{"formula": "zinc-blende GeSi", "sg": "F-43m", "case": "Ta on Ge's site", "xc": "r2SCAN", "distance from the Ta atom to its nearest neighbour, Si (charge +1) [Å]": 2.45, "displacement of the Ta atom from the lattice site (charge +1) [Å]": 0.84, "distance from the Ta atom to its nearest neighbour, Si (charge 0) [Å]": 2.48, "displacement of the Ta atom from the lattice site (charge 0) [Å]": 0.16, "distance from the Ta atom to its nearest neighbour, Si (charge -1) [Å]": 2.46, "displacement of the Ta atom from the lattice site (charge -1) [Å]": 0.07}